Simulation summary

Si(001)-(2×1) slab with the remaining surface sites passivated by hydrogen, band of the Sb-H stretch of SbH2 bonded to Ge (2 modes per cell) at the reacting site after the step SbH3(g) → SbH2* + H* (at the two atoms of one dimer (bare Ge and bare Ge)), 2.4 nm² surface cell by rev-vdW-DF2 (remark: the product may have lower forms) → harmonic vibrational frequency (intensity-weighted average) 1847 1/cm
alpha-Al2O3 (space group R-3c), Hf on Al's site next to interstitial H, charge 0, C3 symmetry, local vibrational mode: the highest of 2, mainly a stretch of Hf-H by DFT (r2SCAN) → harmonic wavenumber 2347 1/cm, harmonic frequency with the defect's H replaced by D 1669 1/cm
anatase titanium dioxide (space group I4<sub>1</sub>/amd), F<sub>O</sub>–H<sub>i</sub> pair, charge +2, C1 but nearly Cs symmetry, local vibrational mode: the highest of 2, mainly a stretch of O-H by DFT (r2SCAN) (remark: the defect's name may not fit its relaxed structure) → harmonic wavenumber 3572 1/cm, harmonic frequency with the defect's H replaced by D 2598 1/cm, harmonic vibrational frequency with ¹⁸O substituted for ¹⁶O at an O site 0.98 Å from the defect H atom 3561 1/cm
α-quartz SiO2 (space group P3221), Al on Si's site next to As on Si's site, charge 0, C1 symmetry, local vibrational mode: the only one, mostly of atoms other than the defect's Al, in a phonon gap by HSE06 at r²SCAN's lattice (remark: its lab check passed, but had no case like this) → harmonic wavenumber 1004 1/cm
cuprite cuprous oxide, V<sub>O</sub>–H<sub>i</sub> pair, charge +1, D2d but nearly Td symmetry, local vibrational mode: the 2nd highest of 2 by HSE06 at r²SCAN's lattice (remark: the H fills the vacancy) → harmonic vibrational frequency (72-site supercell, single k-point) 1260 1/cm
(0001) face of beta-Si<sub>3</sub>N<sub>4</sub> carrying 6.0 NH<sub>2</sub> sites and 6.0 NH sites per nm², band of the bend of NH bonded to two Si (the 4th highest in wavenumber of 4 such; one mode per cell) at the reacting site after the step N-H* + Si(nPr)Cl3 → N-Si(nPr)Cl2* + HCl, 1.5 nm² surface cell by DFT-PBEsol (remark: such values missed their lab check in r2SCAN+rVV10; the product may have lower forms) → harmonic wavenumber 966 1/cm
Ru(0001) (clean), band of the symmetric N-C stretch of CH3 bonded to N (mixed with the rock of CH3 bonded to N; 4 modes per cell) at the reacting site after the step Hf(NMe2)4 → Hf(NMe2)3* + NMe2*, 1.0 nm² surface cell by rev-vdW-DF2 (remark: such values missed their lab check in r2SCAN+rVV10; the product may have lower forms) → harmonic vibrational frequency (intensity-weighted average) 934 1/cm
beta-Ga2O3 (space group C2/m), Al on Ga's site next to interstitial Ga, charge +1, at a 4-fold site of Ga, Cs symmetry, local vibrational mode: the only one by DFT (r2SCAN) (remark: its lab check passed, but had no case like this; the structure may be metastable in r2SCAN) → harmonic wavenumber 894 1/cm
(2×1)-reconstructed Ge(100) surface with each dimer capped by one OH and one H and all OH on the same side of the row, band of the bend of OH bonded to Ge (the lower in wavenumber of 2 such; one mode per cell) at the reacting site after the step O-H* + Hf(NEtMe)4 → O-Hf(NEtMe)3* + HNEtMe, 1.3 nm² surface cell by rev-vdW-DF2 (remark: the product may have lower forms) → harmonic wavenumber 951 1/cm
wurtzite gallium nitride (space group P6<sub>3</sub>mc), P<sub>N</sub>–H<sub>i</sub> pair, charge +1, Cs symmetry, local vibrational mode: the 4th highest of 6 found about its light atoms, in a phonon gap by DFT (r2SCAN) (remark: its lab check passed, but had no case like this; the structure may be metastable in r2SCAN) → harmonic wavenumber 506 1/cm, harmonic frequency with the defect's H replaced by D 415 1/cm, mode wavenumber in the harmonic approximation (one N 1.02 Å from the defect's H labelled as ¹⁵N rather than ¹⁴N) 500 1/cm
zircon (ZrSiO<sub>4</sub>), V<sub>O</sub>–H<sub>i</sub> pair, charge -1, C1 symmetry, local vibrational mode: the 2nd highest of 2 by HSE06 at r²SCAN's lattice (remark: may lie within the host's longitudinal optical band) → harmonic wavenumber 1125 1/cm
fluorinated rutile GeO2(110), with 5.6 terminal F and 5.6 bridging F per nm², band of the skeletal bend at Ge bonded to two F and four O (mixed with the symmetric Ge-F stretch of F bonded to two Ge; 3 modes per cell), 1.1 nm² cell by r²SCAN+rVV10 (remark: such values missed their lab check in r2SCAN+rVV10) → harmonic vibrational frequency (intensity-weighted average) 541 1/cm
4H-silicon carbide, H<sub>i</sub>–N<sub>i</sub> pair, 4H polytype, charge 0, Cs symmetry, local vibrational mode: the 4th highest of 8, a bend or wag of H across its bond to C by DFT (r2SCAN) → harmonic wavenumber 1122 1/cm, harmonic frequency with ¹³C replacing one ¹²C atom 1.09 Å from the defect's H 1115 1/cm
sinoite (disilicon dinitride oxide), H<sub>i</sub> center, charge -1, C1 symmetry, local vibrational mode: the highest of 2, mainly a stretch of Si-H by RPBE at r²SCAN's lattice → harmonic wavenumber 2007 1/cm
m-hafnium oxide, N<sub>i</sub> center, charge 0, at a 3-fold site of O, C1 symmetry, local vibrational mode: the only one, mainly a stretch of O-N by RPBE at r²SCAN's lattice (remark: its lab check passed, but had no case like this) → harmonic wavenumber 967 1/cm
clean Si0.75Ge0.25(001)-2×1, band of the rock of GeH3 bonded to Si (mixed with the motion of the slab's own bonds; 2 modes per cell) at the reacting site after the step GeH4(g) → GeH3* + H* (at the two atoms of one dimer (bare Si and bare Si)), 2.4 nm² surface cell by rev-vdW-DF2 (remark: the product may have lower forms) → harmonic vibrational frequency (intensity-weighted average) 451 1/cm
gaseous GaClI2⁺, doublet, cation of: chlorodiiodogallium by ωB97X-D3(BJ) → harmonic normal-mode frequency no. 1 of 6 counted from the lowest 78 1/cm, harmonic normal-mode frequency no. 2 of 6 counted from the lowest 96 1/cm, harmonic normal-mode frequency no. 3 of 6 counted from the lowest 96 1/cm, harmonic normal-mode frequency no. 4 of 6 counted from the lowest 212 1/cm, harmonic normal-mode frequency no. 5 of 6 counted from the lowest 240 1/cm, harmonic normal-mode frequency no. 6 of 6 counted from the lowest 521 1/cm
AlN(10-10) fully covered with Al–NH<sub>2</sub> and N–H groups (one adsorbate per top-layer Al or N), band of the N-C stretch of CH3 bonded to N (the 3rd highest in wavenumber of 3 such; 2 modes per cell) at the reacting site after the step N-H* + Hf(NEtMe)4 → N-Hf(NEtMe)3* + HNEtMe, 0.9 nm² surface cell by r²SCAN+rVV10 (remark: noisy force constants; the product may have lower forms) → harmonic vibrational frequency (intensity-weighted average) 995 1/cm
gaseous SO2Br, name: bromodioxosulfur by ωB97X-D3(BJ) → harmonic normal-mode frequency no. 1 of 6 counted from the lowest 213 1/cm, harmonic normal-mode frequency no. 2 of 6 counted from the lowest 231 1/cm, harmonic normal-mode frequency no. 3 of 6 counted from the lowest 421 1/cm, harmonic normal-mode frequency no. 4 of 6 counted from the lowest 516 1/cm, harmonic normal-mode frequency no. 5 of 6 counted from the lowest 1172 1/cm, harmonic normal-mode frequency no. 6 of 6 counted from the lowest 1392 1/cm
wurtzite zinc oxide (space group P6<sub>3</sub>mc), O<sub>i</sub> center, charge 0, C1 but nearly Cs symmetry, local vibrational mode: the 3rd highest of 4, an asymmetric Zn-O-Zn stretch by HSE06 at r²SCAN's lattice (remark: its lab check passed, but had no case like this; may lie within the host's longitudinal optical band) → harmonic wavenumber 612 1/cm
gaseous TiH3⁺, triplet, rearranged, cation of: titanium trihydride by ωB97X-D3(BJ) → harmonic normal-mode frequency no. 1 of 6 counted from the lowest 410 1/cm, harmonic normal-mode frequency no. 2 of 6 counted from the lowest 421 1/cm, harmonic normal-mode frequency no. 3 of 6 counted from the lowest 601 1/cm, harmonic normal-mode frequency no. 4 of 6 counted from the lowest 1024 1/cm, harmonic normal-mode frequency no. 5 of 6 counted from the lowest 1777 1/cm, harmonic normal-mode frequency no. 6 of 6 counted from the lowest 4063 1/cm
2H-molybdenum disulfide (space group P6<sub>3</sub>/mmc), H<sub>i</sub> center, 2H polytype, at the measured lattice, charge -1, Cs symmetry, local vibrational mode: the 3rd highest of 3, a bend or wag of H across its bond to S by DFT (r2SCAN) → harmonic wavenumber 655 1/cm, harmonic vibrational wavenumber after ³²S → ³⁴S substitution of one S atom 1.43 Å from the H of the defect 655 1/cm
monoclinic zirconia (space group P2<sub>1</sub>/c), Nb<sub>Zr</sub>–H<sub>i</sub> pair, charge -1, C1 symmetry, local vibrational mode: the 2nd highest of 3 by DFT (r2SCAN) → harmonic wavenumber 1223 1/cm, harmonic frequency with the defect's H replaced by D 890 1/cm
Cu(111) (clean), band of the bend of NH bonded to C and two Cu (mixed with the skeletal bend at CH bonded to two C; skeletal bend at C bonded to two C and N; the 4th highest in wavenumber of 4 such; one mode per cell) at the reacting site after the step aniline → NHPh* + H* (aniline dissociates at a bond to H), 0.9 nm² surface cell by rev-vdW-DF2 (remark: such values missed their lab check in r2SCAN+rVV10; the product may have lower forms) → harmonic wavenumber 477 1/cm
gaseous IrI2, name: iridium diiodide by ωB97X-D3(BJ) → harmonic normal-mode frequency no. 1 of 4 counted from the lowest 31 1/cm, harmonic normal-mode frequency no. 2 of 4 counted from the lowest 32 1/cm, harmonic normal-mode frequency no. 3 of 4 counted from the lowest 191 1/cm, harmonic normal-mode frequency no. 4 of 4 counted from the lowest 261 1/cm
hydroxylated bixbyite-phase In<sub>2</sub>O<sub>3</sub>(111) with 3.4 × 10¹⁴ bridging OH per cm², band of the O-H stretch of weakly hydrogen-bonded OH bonded to three In (the lower in wavenumber of 2 such; one mode per cell) at the reacting site after the step O-H* + HfCl4 → O-HfCl3* + HCl, 1.8 nm² surface cell by DFT-PBEsol (remark: such values missed their lab check in r2SCAN+rVV10; the product may have lower forms) → harmonic wavenumber 3307 1/cm
ZB gallium arsenide, B<sub>Ga</sub>–V<sub>Ga</sub> pair, charge -3, Cs symmetry, local vibrational mode: the 3rd highest of 3 by PBEsol at r²SCAN's lattice → harmonic vibrational frequency (64-site supercell, single k-point) 452 1/cm
gaseous VBr3, name: vanadium tribromide by ωB97X-D3(BJ) → harmonic normal-mode frequency no. 1 of 6 counted from the lowest 56 1/cm, harmonic normal-mode frequency no. 2 of 6 counted from the lowest 61 1/cm, harmonic normal-mode frequency no. 3 of 6 counted from the lowest 74 1/cm, harmonic normal-mode frequency no. 4 of 6 counted from the lowest 221 1/cm, harmonic normal-mode frequency no. 5 of 6 counted from the lowest 367 1/cm, harmonic normal-mode frequency no. 6 of 6 counted from the lowest 410 1/cm
gaseous MoHF⁻, sextet, anion of: fluorohydridomolybdenum by ωB97X-D3(BJ) → harmonic normal-mode frequency no. 1 of 4 counted from the lowest 239 1/cm, harmonic normal-mode frequency no. 2 of 4 counted from the lowest 239 1/cm, harmonic normal-mode frequency no. 3 of 4 counted from the lowest 438 1/cm, harmonic normal-mode frequency no. 4 of 4 counted from the lowest 1439 1/cm